DFT results

Compound & Case & Method & Mean bond length d_N–Ga from the defect N to its 3 nearest Ga atoms (64-atom host supercell, 1×1×1 k-mesh) [Å] & Mg-N bond distance at the defect in the 64-site cell with one k-point [Å] \\
\hline
zinc-blende AsGa & complex of a nitrogen atom occupying an arsenic lattice site and a magnesium atom occupying a gallium lattice site, charge -1, C3v symmetry & PBEsol at r2SCAN's lattice & 2.019 & 2.116 \\